Computed values

Compound; Case; Method; Remark; ²H quadrupole coupling constant C_Q [MHz]; EFG asymmetry parameter η
a-InGaZnO₄ at a low density of 5.53 g/cm³; "H atom (neighbours In at 1.91 Å (which has 5 O), In at 1.96 Å (5 O); nearest O at 2.85 and 2.86 Å) at an O vacancy holding one H (charge +1; as H on metal; the missing O was bonded to 2 In and 1 Zn; nearest metals In at 2.1 Å, In at 2.1 Å, Zn at 2.7 Å, Zn at 3.6 Å and Zn at 3.6 Å)"; LAK on r2SCAN geometries; "such values missed their lab check, which had only other elements; a learned potential made the glass"; 0.061; 0.13